Calculated properties

the aqueous conversion of [Fe(H3SiO4)(OH)(H2O)4] (octahedral, quintet, ligand bound by 1 O, protonated at O ×3) to [Fe(H3SiO4)(OH)(H2O)2] (tetrahedral, quintet, ligand bound by 1 O, protonated at O ×3), balanced by liquid water; ligand, in any protonation state: silicate by ωB97M-V/SMD//B3LYP-D4 with no outer waters (remark: not checked against measurements) → ΔG°(25 °C) -6.6 kJ mol⁻¹
the aqueous conversion of [Ba(C3H3O4)(H2O)8]⁺ (capped square antiprismatic, singlet, ligand bound by 1 carboxyl O, protonated at carboxyl O) to [Ba(C3H3O4)(H2O)6]⁺ (dodecahedral, singlet, ligand bound by 2 carboxyl O, protonated at carboxyl O), balanced by liquid water; ligand, in any protonation state: malonate by PBE0-D3(BJ)/SMD//B3LYP-D4 with no outer waters (remark: not checked against measurements) → ΔG°(25 °C) -16.2 kJ mol⁻¹
aqueous conversion of [Y(C3H3O4)(H2O)7]²⁺ (square antiprismatic, singlet, ligand bound by 1 carboxyl O, protonated at carboxyl O) to [Y(C3H3O4)(H2O)8]²⁺ (tricapped trigonal prismatic, singlet, ligand bound by 1 carboxyl O, protonated at carboxyl O), balanced by liquid water; ligand, in any protonation state: malonate by ωB97M-V/SMD//B3LYP-D4 with 12 explicit outer waters and a learned potential's vibrations (remark: not checked against measurements; unsure by about 10 kJ/mol) → ΔG°(25 °C) 47.0 kJ mol⁻¹
aqueous conversion of [Ni(C3H4N2)2(OH)(H2O)3]⁺ (octahedral, triplet, ligand bound by 2 ring N, protonated at ring N ×2) to [Ni(C3H3N2)(C3H4N2)(H2O)4]⁺ (octahedral, triplet, ligand bound by 2 ring N, protonated at ring N), balanced by liquid water; ligand, in any protonation state: imidazole by LC-ωPBE-D3(BJ)/SMD//B3LYP-D4 with no outer waters (remark: not checked against measurements) → ΔG°(25 °C) 7.6 kJ mol⁻¹
aqueous conversion of [Zr(C2H4NO2)(C2H5NO2)(OH)(H2O)3]²⁺ (pentagonal bipyramidal, singlet, ligand bound by 1 amine N and 2 carboxyl O, protonated at amine N) to [Zr(C2H5NO2)2(OH)2(H2O)2]²⁺ (pentagonal bipyramidal, singlet, ligand bound by 3 carboxyl O, protonated at amine N ×2), balanced by liquid water; ligand, in any protonation state: glycinate by ωB97M-V/SMD//B3LYP-D4 with no outer waters (remark: not checked against measurements) → ΔG°(25 °C) -3.1 kJ mol⁻¹
aqueous conversion of [Cd(C3H4N2)2(H2O)4]²⁺ (octahedral, singlet, ligand bound by 2 ring N, protonated at ring N ×2) to [Cd(C3H4N2)2(H2O)3]²⁺ (trigonal bipyramidal, singlet, ligand bound by 2 ring N, protonated at ring N ×2), balanced by liquid water; ligand, in any protonation state: pyrazole by r2SCAN-D4/SMD//B3LYP-D4 with no outer waters (remark: not checked against measurements) → ΔG°(25 °C) 9.9 kJ mol⁻¹
aqueous conversion of [Ta(C5H9NO2)(OH)5] (octahedral, singlet, ligand bound by 1 carboxyl O, protonated at amine N) to [TaO(C5H9NO2)(OH)3(H2O)] (octahedral, singlet, ligand bound by 1 carboxyl O, protonated at amine N), balanced by liquid water; ligand, in any protonation state: L-prolinate by LC-ωPBE-D3(BJ)/SMD//B3LYP-D4 with no outer waters (remark: not checked against measurements) → ΔG°(25 °C) 2.2 kJ mol⁻¹
aqueous conversion of [Cu(NH3)3(H2O)3]³⁺ (octahedral, singlet) to [Cu(NH3)3(H2O)2]³⁺ (square pyramidal, singlet), balanced by liquid water by r2SCAN-D4/SMD//B3LYP-D4 with no outer waters (remark: not checked against measurements) → ΔG°(25 °C) 7.8 kJ mol⁻¹
the aqueous conversion of [Ti(H3SiO4)2(OH)3(H2O)]⁻ (octahedral, singlet, ligand bound by 2 O, protonated at O ×6) to [TiO(H3SiO4)2(OH)]⁻ (tetrahedral, singlet, ligand bound by 2 O, protonated at O ×6), balanced by liquid water; ligand, in any protonation state: silicate by ωB97M-V/SMD//B3LYP-D4 with 12 explicit outer waters and a learned potential's vibrations (remark: not checked against measurements; unsure by about 10 kJ/mol) → ΔG°(25 °C) 2.0 kJ mol⁻¹
aqueous conversion of [Fe(C2O4)2(H2O)2]²⁻ (octahedral, quintet, ligand bound by 4 carboxyl O) to [Fe(C2O4)2(H2O)3]²⁻ (octahedral, quintet, ligand bound by 3 carboxyl O), balanced by liquid water; ligand, in any protonation state: oxalate by LC-ωPBE-D3(BJ)/SMD//B3LYP-D4 with no outer waters (remark: not checked against measurements) → ΔG°(25 °C) 36.1 kJ mol⁻¹
aqueous conversion of [Ba(C3H2O4)(H2O)8] (tricapped trigonal prismatic, singlet, ligand bound by 1 carboxyl O) to [Ba(C3H2O4)(H2O)6] (dodecahedral, singlet, ligand bound by 2 carboxyl O), balanced by liquid water; ligand, in any protonation state: malonate by ωB97M-V/SMD//B3LYP-D4 with no outer waters (remark: not checked against measurements) → ΔG°(25 °C) -21.1 kJ mol⁻¹
aqueous conversion of [Al(C2H4NO2)(H2O)4]²⁺ (octahedral, singlet, ligand bound by 1 amine N and 1 carboxyl O) to [Al(C2H5NO2)(OH)(H2O)4]²⁺ (octahedral, singlet, ligand bound by 1 carboxyl O, protonated at amine N), balanced by liquid water; ligand, in any protonation state: glycinate by PBE0-D3(BJ)/SMD//B3LYP-D4 with no outer waters (remark: not checked against measurements) → ΔG°(25 °C) 2.8 kJ mol⁻¹
aqueous conversion of [Co(C5H7O2)2(H2O)2] (octahedral, quartet, ligand bound by 4 carbonyl O) to [Co(C5H7O2)2(H2O)] (trigonal bipyramidal, quartet, ligand bound by 4 carbonyl O), balanced by liquid water; ligand, in any protonation state: acetylacetonate by ωB97M-V/SMD//B3LYP-D4 with no outer waters (remark: not checked against measurements) → ΔG°(25 °C) 16.1 kJ mol⁻¹
the aqueous conversion of [Sc(C2O4)2(H2O)3]⁻ (pentagonal bipyramidal, singlet, ligand bound by 4 carboxyl O) to [Sc(C2O4)2(H2O)4]⁻ (dodecahedral, singlet, ligand bound by 4 carboxyl O), balanced by liquid water; ligand, in any protonation state: oxalate by r2SCAN-D4/SMD//B3LYP-D4 with no outer waters (remark: not checked against measurements) → ΔG°(25 °C) 18.4 kJ mol⁻¹
aqueous conversion of [Ti(C7H5O3)(OH)(H2O)3]²⁺ (distorted octahedral, singlet, ligand bound by 1 carboxyl O and 1 phenolic O, protonated at carboxyl O) to [TiO(C7H6O3)(H2O)4]²⁺ (octahedral, singlet, ligand bound by 1 carboxyl O, protonated at carboxyl O and phenolic O), balanced by liquid water; ligand, in any protonation state: salicylate by ωB97M-V/SMD//B3LYP-D4 with no outer waters (remark: not checked against measurements) → ΔG°(25 °C) 19.0 kJ mol⁻¹
aqueous conversion of [Hf(C4H3O5)(OH)(H2O)3] (distorted capped octahedral, singlet, ligand bound by 1 alcohol O and 2 carboxyl O) to [Hf(C4H4O5)(OH)2(H2O)] (octahedral, singlet, ligand bound by 1 alcohol OH and 2 carboxyl O, protonated at coordinated alcohol O), balanced by liquid water; ligand, in any protonation state: L-malate by LC-ωPBE-D3(BJ)/SMD//B3LYP-D4 with no outer waters (remark: not checked against measurements) → ΔG°(25 °C) -13.0 kJ mol⁻¹
the aqueous conversion of [Co(C8H4O4)(H2O)5] (octahedral, quartet, ligand bound by 1 carboxyl O) to [Co(C8H4O4)(H2O)4] (octahedral, quartet, ligand bound by 2 carboxyl O), balanced by liquid water; ligand, in any protonation state: phthalate by r2SCAN-D4/SMD//B3LYP-D4 with no outer waters (remark: not checked against measurements) → ΔG°(25 °C) 10.0 kJ mol⁻¹
aqueous conversion of [La(SO4)(OH)(H2O)6] (dodecahedral, singlet, ligand bound by 1 sulfuryl O) to [La(SO4)(OH)(H2O)3] (trigonal prismatic, singlet, ligand bound by 2 sulfuryl O), balanced by liquid water; ligand, in any protonation state: sulfate by ωB97M-V/SMD//B3LYP-D4 with 12 explicit outer waters and a learned potential's vibrations (remark: not checked against measurements; unsure by about 10 kJ/mol) → ΔG°(25 °C) 60.0 kJ mol⁻¹
aqueous conversion of [Ce(C2H6O7P2)(OH)(H2O)5]⁺ (dodecahedral, singlet, ligand bound by 2 phosphoryl O, protonated at alcohol O and phosphoryl O ×2) to [Ce(C2H6O7P2)(OH)(H2O)4]⁺ (capped trigonal prismatic, singlet, ligand bound by 2 phosphoryl O, protonated at alcohol O and phosphoryl O ×2), balanced by liquid water; ligand, in any protonation state: 1-hydroxyethane-1,1-diphosphonate by LC-ωPBE-D3(BJ)/SMD//B3LYP-D4 with no outer waters (remark: not checked against measurements) → ΔG°(25 °C) 1.9 kJ mol⁻¹
the aqueous conversion of [Cu(C3H5O3)(H2O)2] (T-shaped, singlet, ligand bound by 1 carboxyl O, protonated at alcohol O) to [Cu(C3H5O3)(H2O)] (linear, singlet, ligand bound by 1 carboxyl O, protonated at alcohol O), balanced by liquid water; ligand, in any protonation state: L-lactate by ωB97M-V/SMD//B3LYP-D4 with 12 explicit outer waters and a learned potential's vibrations (remark: not checked against measurements; unsure by about 10 kJ/mol) → ΔG°(25 °C) 7.0 kJ mol⁻¹
aqueous conversion of [Cr(C2H5O7P2)(OH)(H2O)3]⁻ (octahedral, quartet, ligand bound by 2 phosphoryl O, protonated at alcohol O and phosphoryl O) to [Cr(C2H4O7P2)(H2O)3]⁻ (octahedral, quartet, ligand bound by 1 alcohol O and 2 phosphoryl O, protonated at phosphoryl O), balanced by liquid water; ligand, in any protonation state: 1-hydroxyethane-1,1-diphosphonate by ωB97M-V/SMD//B3LYP-D4 with no outer waters (remark: not checked against measurements) → ΔG°(25 °C) 3.8 kJ mol⁻¹
aqueous conversion of [Sc(C5H7O2)(OH)(H2O)3]⁺ (octahedral, singlet, ligand bound by 2 carbonyl O) to [Sc(C5H7O2)(OH)(H2O)4]⁺ (pentagonal bipyramidal, singlet, ligand bound by 2 carbonyl O), balanced by liquid water; ligand, in any protonation state: acetylacetonate by PBE0-D3(BJ)/SMD//B3LYP-D4 with no outer waters (remark: not checked against measurements) → ΔG°(25 °C) 18.4 kJ mol⁻¹
aqueous conversion of [Sc(C2H7O7P2)(H2O)6]²⁺ (square antiprismatic, singlet, ligand bound by 2 phosphoryl O, protonated at alcohol O and phosphoryl O ×3) to [Sc(C2H7O7P2)(H2O)7]²⁺ (square antiprismatic, singlet, ligand bound by 1 phosphoryl O, protonated at alcohol O and phosphoryl O ×3), balanced by liquid water; ligand, in any protonation state: 1-hydroxyethane-1,1-diphosphonate by LC-ωPBE-D3(BJ)/SMD//B3LYP-D4 with no outer waters (remark: not checked against measurements) → ΔG°(25 °C) 22.8 kJ mol⁻¹
aqueous conversion of [Zr(H3SiO4)2(H2O)6]²⁺ (dodecahedral, singlet, ligand bound by 2 O, protonated at O ×6) to [Zr(H3SiO4)2(H2O)4]²⁺ (octahedral, singlet, ligand bound by 2 O, protonated at O ×6), balanced by liquid water; ligand, in any protonation state: silicate by PBE0-D3(BJ)/SMD//B3LYP-D4 with no outer waters (remark: not checked against measurements) → ΔG°(25 °C) -11.3 kJ mol⁻¹
aqueous conversion of [AgBr(H2O)3] (tetrahedral, singlet) to [AgBr(H2O)2] (T-shaped, singlet), balanced by liquid water by ωB97M-V/SMD//B3LYP-D4 with 12 explicit outer waters and a learned potential's vibrations (remark: not checked against measurements; unsure by about 10 kJ/mol) → ΔG°(25 °C) 5.0 kJ mol⁻¹
aqueous conversion of [Cu(NH2OH)3(H2O)3]²⁺ (octahedral, doublet, ligand bound by 1 O on N and 2 amine N, protonated at O on N ×2 and amine N) to [Cu(NH2OH)3(H2O)2]²⁺ (square pyramidal, doublet, ligand bound by 2 O on N and 1 amine N, protonated at O on N and amine N ×2), balanced by liquid water; ligand, in any protonation state: hydroxylamine by LC-ωPBE-D3(BJ)/SMD//B3LYP-D4 with no outer waters (remark: not checked against measurements) → ΔG°(25 °C) 2.5 kJ mol⁻¹
aqueous conversion of [Fe(C7H4O3)(H2O)4]⁺ (octahedral, sextet, ligand bound by 1 carboxyl O and 1 phenolic O) to [Fe(C7H5O3)(OH)(H2O)3]⁺ (octahedral, sextet, ligand bound by 1 carboxyl O and 1 phenolic O, protonated at carboxyl O), balanced by liquid water; ligand, in any protonation state: salicylate by PBE0-D3(BJ)/SMD//B3LYP-D4 with no outer waters (remark: not checked against measurements) → ΔG°(25 °C) 20.7 kJ mol⁻¹
aqueous conversion of [Co(C2H8N2)3]²⁺ (octahedral, quartet, ligand bound by 6 amine N) to [Co(C2H8N2)3]²⁺ (octahedral, doublet, ligand bound by 6 amine N), ligand, in any protonation state: ethylenediamine by LC-ωPBE-D3(BJ)/SMD//B3LYP-D4 with no outer waters (remark: not checked against measurements) → ΔG°(25 °C) 20.5 kJ mol⁻¹
aqueous conversion of [Ca(C4H5O6)(H2O)7]⁺ (square antiprismatic, singlet, ligand bound by 1 carboxyl O, protonated at alcohol O ×2 and carboxyl O) to [Ca(C4H5O6)(H2O)6]⁺ (capped trigonal prismatic, singlet, ligand bound by 1 carboxyl O, protonated at alcohol O ×2 and carboxyl O), balanced by liquid water; ligand, in any protonation state: L-tartrate by PBE0-D3(BJ)/SMD//B3LYP-D4 with no outer waters (remark: not checked against measurements) → ΔG°(25 °C) -8.3 kJ mol⁻¹
the aqueous conversion of [Pb(C3H2O4)(OH)(H2O)2]⁻ (distorted seesaw, singlet, ligand bound by 1 carboxyl O) to [Pb(C3H2O4)(OH)]⁻ (trigonal pyramidal, singlet, ligand bound by 2 carboxyl O), balanced by liquid water; ligand, in any protonation state: malonate by r2SCAN-D4/SMD//B3LYP-D4 with no outer waters (remark: not checked against measurements) → ΔG°(25 °C) -21.2 kJ mol⁻¹
aqueous conversion of [Sb(C2H4NO2)2(OH)(H2O)] (distorted pentagonal pyramidal, singlet, ligand bound by 2 amine N and 2 carboxyl O) to [Sb(C2H4NO2)2(OH)] (square pyramidal, singlet, ligand bound by 2 amine N and 2 carboxyl O), balanced by liquid water; ligand, in any protonation state: glycinate by LC-ωPBE-D3(BJ)/SMD//B3LYP-D4 with no outer waters (remark: not checked against measurements) → ΔG°(25 °C) -10.0 kJ mol⁻¹
the aqueous conversion of [ReO3(C3H3O4)(H2O)2] (distorted octahedral, singlet, ligand bound by 1 carboxyl O, protonated at carboxyl O) to [ReO3(C3H4O4)(OH)] (trigonal bipyramidal, singlet, ligand bound by 1 carboxyl O, protonated at carboxyl O ×2), balanced by liquid water; ligand, in any protonation state: malonate by r2SCAN-D4/SMD//B3LYP-D4 with no outer waters (remark: not checked against measurements) → ΔG°(25 °C) -1.6 kJ mol⁻¹